First-principles data

A Br atom (in Br5Ta; bonded to Ta; accepting 2 H bonds from O; one of 5 alike) of reacted TaBr5 (turned into Br5HOTa (with OH from the slab, with no bond to the surface)) on hydroxylated α-Al2O3(0001), with 15.3 bridging OH per nm² (coverage 0.73 per nm²) was studied in PBEsol ΔSCF on r²SCAN+rVV10 geometries (remark: its lab check passed, but had no case like this; other products may be lower), where its Br 3d5/2 BE (vs. E_vac of the adsorbate-free surface, one-point calibration to experiment) equals 73.06 eV.
Within RPBE ΔSCF on r²SCAN+rVV10 geometries, a Br atom (in Br4Ti; bonded to Ti, and to 3 Mo of the surface; one of 2 alike) of reacted TiBr4 (split into Br2Ti (on Mo) and 2 × Br (on Mo)) on clean Mo(110) surface (coverage 0.89 per nm²) (remark: its lab check passed, but had no case like this; other products may be lower) is found to have a Br 3d5/2 core-level binding energy (CLBE, Fermi-level reference, aligned to one measured peak) of 69.91 eV.
Within r²SCAN ΔSCF on r²SCAN+rVV10 geometries, a Br atom (bonded to H, and to Si of the surface) of intact adsorbed HBr on clean β-Si₃N₄(101̄0) slab (coverage 0.76 per nm²) (remark: its lab check passed, but had no case like this; at best metastable, as a reacted form is lower; less sure, as electrons probably drifted into a level that the hole pulls down) is found to have a Br 3d5/2 BE (vs. E_vac of the adsorbate-free surface, one-point calibration to experiment) of 77.98 eV.
A Br atom (bonded to Ti of the surface) of reacted SiBr4 (split into Br3Si (on Ti) and Br (on Ti)) on bare TiN(100) (coverage 0.86 per nm²) was studied in r²SCAN ΔSCF on r²SCAN+rVV10 geometries (remark: its lab check passed, but had no case like this; other products may be lower), where its Br 3d5/2 core-level binding energy (CLBE, Fermi-level reference, aligned to one measured peak) equals 68.34 eV.
A Br atom (bonded to 4 Cu of the surface) of reacted HBr (split into Br (on Cu) and H (on Cu)) on clean Cu(100) surface (coverage 0.99 per nm²) was studied in RPBE ΔSCF on r²SCAN+rVV10 geometries (remark: other products may be lower), where its Br 3d5/2 core-level binding energy (CLBE, Fermi-level reference, aligned to one measured peak) equals 69.25 eV.
An added Br atom (bonded to 1 Si at 2.25 Å; 0.5 Å into the amorphous SiO2 from the Si0.75Ge0.25/SiO2 interface at the channel's upper face) at a Si dangling bond (backed by one Ge, one O and one Si) with added Br (charge 0; 0.2 Å into the Si0.75Ge0.25 from the Si0.75Ge0.25/SiO2 interface at the channel's upper face) in a stack of HfO₂/SiO₂ on s-Si₀.₇₅Ge₀.₂₅(001) (pseudomorphic to Si) was studied in HSE06 ΔSCF (remark: atoms' shifts narrowly missed their lab check; one small model of the interface; the alloy is an ordered stand-in), where its Br 3d5/2 BE referenced to the Si₀.₇₅Ge₀.₂₅ VBM (calibrated to a single experimental peak) equals 68.83 eV.
A Br atom (bonded to H, and to Al of the surface; donating an H bond to F) of intact adsorbed HBr on AlN(0001) with a 3:4 ratio of adsorbed F to top-layer Al (coverage 1.00 per nm²) was studied in r²SCAN ΔSCF on r²SCAN+rVV10 geometries (remark: its lab check passed, but had no case like this; the slab has an unscreened polarization field; the slab's own field lowers the top's lines by roughly 0.55 eV against the substrate's; at best metastable, as a reacted form is lower; a bond of the surface opens), where its Br 3d5/2 BE (vs. E_vac of the adsorbate-free surface, one-point calibration to experiment) equals 76.84 eV.